DFT results

## Ba<sub>2</sub>BiTaO<sub>6</sub> (barium bismuth tantalum oxide) (C2/m), Ru<sub>Bi</sub>, substituted fraction x = 1/4
vdW-DF-cx results
theoretical gap between filled and empty levels: 0.000 eV